We ran HSE06 on Pb5SSe3Te (I4mm) (-2.25% uniaxial strain along [001]) (remark: without LO-TO splitting) and found that its ω_max(Γ) is 199 cm-1.
When Cu2SnS3 (Imm2) (at 3 GPa) is calculated with PET-OMAD-S (machine-learned potential) (remark: without LO-TO splitting), the ω_max(Γ) is 357 cm-1.
We ran r²SCAN on SrNiSi (P4/nmm) (remark: without LO-TO splitting) and found that its ω_max(Γ) is 359 cm-1.
When KMg4Sb3 (P4/mmm) is calculated with LDA (remark: without LO-TO splitting), the ω_max(Γ) is 278 cm-1.